FeMg2O4 (space group Cmmm, no. 65) by r2SCAN+U → high-frequency edge of the phonon DOS 722 cm-1, highest longitudinal-optic mode frequency at the Brillouin zone centre 722 cm-1, first moment of the normalized phonon density of states 423 cm-1, Θ_D from the first moment of the phonon DOS 811 K, largest phonon DOS gap 0 cm-1, ZPE 78.6 meV per atom
beta-manganese dioxide, at T = 600 K by r2SCAN+U → median free path ℓ of the phonons that carry heat 25 nm, median velocity of the phonons responsible for heat conduction 4.8 km/s, κ-weighted median phonon relaxation time 4.8 ps
V2TiO4 (space group Fd-3m, no. 227) by PBEsol+U (remark: without LO-TO splitting) → maximum zone-center phonon frequency (no LO-TO splitting) 685 cm-1
C5H9N2O8Tm (space group C2221) by r2SCAN+rVV10 (remark: without LO-TO splitting) → maximum zone-center phonon frequency (no LO-TO splitting) 3457 cm-1
CaAuBi (space group F-43m) by r2SCAN+rVV10 (remark: may be too low, without LO-TO splitting) → high-frequency edge of the phonon DOS 204 cm-1
AuAgO2 (space group P21/c, no. 14), mobile holes (h⁺) by HSE06 with spin–orbit coupling → S (600 K, doping 1e+18 cm⁻³) 680 μV/K, S (600 K, doping 1e+19 cm⁻³) 483 μV/K, S (600 K, doping 1e+20 cm⁻³) 295 μV/K, S (600 K, doping 1e+21 cm⁻³) 154 μV/K
AgMnPO4 (silver manganese phosphate) (space group P-1, no. 2) by r2SCAN+U → E above hull 0.0 meV per atom, crystal density 4.97 g/cm3
BeHg3Te4 (space group I-42m, no. 121) by r2SCAN → temperature derivative of the energy gap at 300 K 0.18 meV/K, zero-point renormalisation (ZPR) of E_g -29 meV, band gap renormalization at 300 K 34 meV, E_g(300 K) − E_g(0 K) 63 meV, average high-frequency dielectric constant ε_∞ 11.60
NbCu3Te2S2 (space group Cmm2, no. 35) by r2SCAN → frequency of the most intense IR-active phonon 418 cm-1, integrated intensity of the strongest infrared absorption band 180 km/mol, total infrared intensity 374 km/mol, largest ω_LO among the polar modes 426 cm-1
TiBiCaO5 (space group P21/c, no. 14) by r2SCAN (remark: has imaginary modes; may be too low, without LO-TO splitting) → high-frequency edge of the phonon DOS 746 cm-1
ZnGa2S4 (space group P-42m) by r2SCAN → maximum thickness-shear electromechanical coupling coefficient k² 0.5 %, maximum e_31,f of a clamped film 0.14 C m⁻², maximum piezoelectric energy-harvesting figure of merit (FOM) 0.23 GPa
MoO2F2 (molybdenum difluoride dioxide) (space group Pmc21, no. 26) by r2SCAN+rVV10 (remark: has imaginary modes) → frequency of the most unstable phonon mode -50 cm-1, high-frequency edge of the phonon DOS 1050 cm-1
Li3NbO4 (lithium orthoniobate) (space group Pmn21, no. 31), n-type carriers by HSE06 with spin–orbit coupling (remark: The electrons are so heavy that they may hop rather than move in bands, which the calculation assumes) → largest ratio of power factor to scattering time at 300 K 10 ×10¹⁰ W/(m K² s), largest ratio of power factor to scattering time at 600 K 15 ×10¹⁰ W/(m K² s), largest ratio of power factor to scattering time at 900 K 14 ×10¹⁰ W/(m K² s)
Cu2SiSe3 (space group Cc, no. 9) by r2SCAN → percent change in lattice parameter a per 1% change in volume 0.34, axial strain ε_b (%) at a volume strain of 1% 0.31, axial strain ε_c (%) at a volume strain of 1% 0.34
TlSc3B4O12 (space group R32, no. 155) by r2SCAN → phonon free energy at 50 K 96 meV per atom, phonon free energy at 100 K 95 meV per atom, phonon free energy at 200 K 88 meV per atom, phonon free energy at 298 K 75 meV per atom, phonon free energy at 600 K 4 meV per atom, phonon free energy at 1000 K -140 meV per atom
CH3KO4S (space group P21/c, no. 14) by r2SCAN+rVV10 → rms displacement of K along the a axis at 298 K 0.162 Å, rms displacement of K along the b axis at 298 K 0.135 Å, root mean square atomic displacement (K, ∥ c, 298 K) 0.137 Å, rms displacement of H along the a axis at 298 K 0.238 Å, rms displacement of H along the b axis at 298 K 0.295 Å, root mean square atomic displacement (H, ∥ c, 298 K) 0.278 Å
Ca2Ba2SbAsO (space group I4mm, no. 107) by r2SCAN+rVV10 → one-dimensional rms displacement of Ba atoms at 298 K 0.104 Å, one-dimensional rms displacement of Ca atoms at 298 K 0.095 Å, one-dimensional rms displacement of Sb atoms at 298 K 0.090 Å, one-dimensional rms displacement of As atoms at 298 K 0.096 Å, one-dimensional rms displacement of O atoms at 298 K 0.098 Å
Ti5Ge3 (space group P63/mcm, no. 193), at T = 600 K by r2SCAN → force from third-order IFCs as % of that from second-order IFCs at classical thermal displacements 18, percentage share of four-phonon interactions in the scattering of heat-conducting phonons 12, percentage contribution of tunneling to thermal conductivity 4
Sc2Gd2BaO7 (space group P42/mnm, no. 136) by r2SCAN → E above hull 0.0 meV per atom, cohesive energy (E_coh) 6.84 eV/atom, crystal density 6.53 g/cm3
β-sodium vanadyl phosphate by HSE06 → ion-clamped dielectric constant 3.30, refractive index n 1.82, optical birefringence 0.170, sub-bandgap reflectance 0.084, electronic part of the polarisability (α_el) 9.42 Å³ per formula unit
Cs3NpO4(OH)2·3H2O (space group C2/c) by r2SCAN → static dielectric constant κ 7.3
TaTl3S4 (space group I-43m, no. 217) by r2SCAN and r2SCAN+rVV10 (remark: signs depend on the cell's orientation) → EO coefficient r41 0.20 pm/V
half-Heusler yttrium palladium bismuthide, n-type carriers by r2SCAN with spin–orbit coupling (remark: The undoped crystal's own electrons and holes change the coefficient by 10 μV/K or more up to 10¹⁹ per cm³ at 300 K, up to 10²⁰ at 600 K and up to 10²⁰ at 900 K, and the second set's often at heavier doping and lower temperature too. Those values, of which some even have their sign reversed, hang on the gap, and on giving electrons and holes the same relaxation time. HSE06 gives these bands a gap of 0.12 eV) → S (900 K, doping 1e+18 cm⁻³) -23 μV/K, S (900 K, doping 1e+19 cm⁻³) -35 μV/K, S (900 K, doping 1e+20 cm⁻³) -136 μV/K, S (900 K, doping 1e+21 cm⁻³) -135 μV/K
InZnBiS4 (space group Imma, no. 74) by r2SCAN → one-dimensional rms displacement of Bi atoms at 298 K 0.113 Å, one-dimensional rms displacement of Zn atoms at 298 K 0.114 Å, one-dimensional rms displacement of In atoms at 298 K 0.113 Å, one-dimensional rms displacement of S atoms at 298 K 0.100 Å
CuGeSiP3 (space group Cm, no. 8) by r2SCAN → centroid of the Cu-projected phonon DOS 160 cm-1, centroid of the Ge-projected phonon DOS 193 cm-1, centroid of the Si-projected phonon DOS 344 cm-1, centroid of the P-projected phonon DOS 317 cm-1
RbRa2Ni2F9 (space group R3m) by r2SCAN+U → one-dimensional rms displacement of Rb atoms at 0 K 0.048 Å, one-dimensional rms displacement of Ra atoms at 0 K 0.033 Å, one-dimensional rms displacement of Ni atoms at 0 K 0.041 Å, one-dimensional rms displacement of F atoms at 0 K 0.066 Å
Ag2SiTe2Se (space group Cmc21, no. 36), n-type carriers by r2SCAN with spin–orbit coupling (remark: The undoped crystal's own electrons and holes change the coefficient by 10 μV/K or more up to 10¹⁸ per cm³ at 900 K, and the second set's often at heavier doping and lower temperature too. Those values hang on the gap, and on giving electrons and holes the same relaxation time. r2SCAN usually makes a gap too narrow. HSE06 gives these bands a gap of 1.03 eV) → S (900 K, doping 1e+18 cm⁻³) -276 μV/K, S (900 K, doping 1e+19 cm⁻³) -333 μV/K, S (900 K, doping 1e+20 cm⁻³) -202 μV/K, S (900 K, doping 1e+21 cm⁻³) -98 μV/K
ZnCdSeS (space group P3m1, no. 156) by r2SCAN → mean atomic volume 24.0 Å^3/atom
Al2Se3 (aluminum selenide) (space group Cc, no. 9), mobile holes (h⁺) by r2SCAN with spin–orbit coupling → S (300 K, doping 1e+18 cm⁻³) 621 μV/K, S (300 K, doping 1e+19 cm⁻³) 423 μV/K, S (300 K, doping 1e+20 cm⁻³) 230 μV/K, S (300 K, doping 1e+21 cm⁻³) 73 μV/K
SbB2O4F (space group P32, no. 145) by r2SCAN (remark: without LO-TO splitting) → maximum zone-center phonon frequency (no LO-TO splitting) 1127 cm-1
HoRh3C (space group Pm-3m), electrons by r2SCAN with spin–orbit coupling (remark: The undoped crystal's own electrons and holes change the coefficient by 10 μV/K or more up to 10²¹ per cm³ at 300 K, up to 10²¹ at 600 K and up to 10²¹ at 900 K, and the second set's often at heavier doping and lower temperature too. Those values hang on the overlap, and on giving electrons and holes the same relaxation time. r2SCAN can close a real gap. In the DFT code and without spin-orbit coupling, HSE06 gives these bands no gap) → S (300 K, doping 1e+18 cm⁻³) -10 μV/K, S (300 K, doping 1e+19 cm⁻³) -10 μV/K, S (300 K, doping 1e+20 cm⁻³) -11 μV/K, S (300 K, doping 1e+21 cm⁻³) -12 μV/K
CsGeTaS5 (space group P-1, no. 2), n-type carriers by r2SCAN with spin–orbit coupling (remark: The undoped crystal's own electrons and holes change the coefficient by 10 μV/K or more up to 10¹⁸ per cm³ at 900 K, and the second set's often at heavier doping and lower temperature too. Those values hang on the gap, and on giving electrons and holes the same relaxation time. r2SCAN usually makes a gap too narrow. HSE06 gives these bands a gap of 1.70 eV) → largest ratio of power factor to scattering time at 300 K 9.6 ×10¹⁰ W/(m K² s), largest ratio of power factor to scattering time at 600 K 19 ×10¹⁰ W/(m K² s), largest ratio of power factor to scattering time at 900 K 26 ×10¹⁰ W/(m K² s)